Simulation summary

r2SCAN+SOC predicts that AuAg2S2 (gold silver sulfide) (I4/mmm, #139) (remark: doubtful: it includes the strain energy of another functional's geometry) has an enthalpy of formation of -0.1 eV per atom.
MACE-MPA-0 (machine-learned potential) gives Al_{Cd} (next to 4 Te) in Cd4ZnSeTe4 (I-4m2, #119) (1 in 20) a substitution energy of 0.4 eV.
r2SCAN gives the (100) face of Ti6IrCo intermetallic (I4/mmm, #139) (4.3 Å film) an avg. NN distance r_NN of 2.508 angstrom, a film thickness measured between the outermost atomic centers of 2.179 angstrom and a separation of the closest pair of atoms of 2.434 angstrom.
r2SCAN predicts that a neutral Fe vacancy in FeCoHfSi2 (I-4m2) (25-atom cell) has a density of states within about 0.4 eV of the Fermi energy of 0.491 states/eV per atom.